DFT results

Within r2SCAN, a Tl-for-In substitution in La2Ir4InGa3 (P-4m2, #115) (1 in every 4 substituted) is found to have a lattice constant a of 4.334 angstrom, a c-axis lattice parameter of 10.49 angstrom, a doped-site bond distance d_avg, averaged over the 4 nearest neighbours of 2.675 angstrom and a change in average atomic volume of 0.271 %.
Within r2SCAN, Au6Ag15Zn10Ni2 (Cm, #8) (near configuration) is found to have a lattice constant a of 9.131 angstrom, a b of 11.89 angstrom, a c-axis lattice parameter of 9.875 angstrom and a d_min(Ni–Ni) of 2.661 angstrom.